Gd-substituted wurtzite GaN (8.33% cation-site substitution), (0001) film, biaxial strain ε = +2%, one Ga44Gd4N48 quasirandom cell, no domain walls
functional: r²SCAN
remark: not checked against measurements
piezoelectric constant e33: 1.27 C m⁻²
piezoelectric constant e31: -0.28 C m⁻²
piezoelectric constant e15: -0.17 C m⁻²
e31,f piezoelectric coefficient of a substrate-clamped film: -0.68 C m⁻²